According to HSE06, the Ru_Al defect in tetragonal Al in #139 (1.56% Ru doping) has a density of electronic states g(E) within roughly 0.4 eV on either side of the Fermi level of 0.328 states/eV per atom.

According to BEEF-vdW, the (110) face of tetragonal Ag4Lu in #87 (9.4 Å thick layer) has a density of electronic states g(E) within roughly 0.2 eV on either side of the Fermi level of 0.415 states/eV per atom.